Simulation summary

DFT (r2SCAN) gives VRh3 (space group P63/mmc) a calculated E$_{gap}$ of 0.0 eV.